DFT results

Cd4Mn6TeS3Se6 in Pm | HSE | calculated energy band gap: 1.2 eV
Pb₃SnHg₂Te₆ in Cmmm | vdW-DF3-opt2 | calculated energy band gap: 0.0 eV
Li₂ZnBr₂I₂ in P1, +2% [010] uniaxial strain, lateral dimensions fixed | GLLB-SC | calculated energy band gap: 5.6 eV
Ga₂Te₂ClBr in P1, P1 atomic arrangement | r²SCAN+D3(BJ) | calculated energy band gap: 1.4 eV
Ba₃ZnAs₂O in P4/mmm, pressure: 1 GPa | GGA-PBEsol | calculated energy band gap: 0.2 eV
Ni₃N in P6₃22, +1% (101̄0) biaxial strain | HSE | calculated energy band gap: 0.0 eV
Pb₃SSe₂ in P3̄m1, +0.75% (0001) biaxial strain | PBEsol0 | calculated energy band gap: 1.1 eV
CsKPdSi₂ in P6̄m2 | LMBJ | calculated energy band gap: 0.9 eV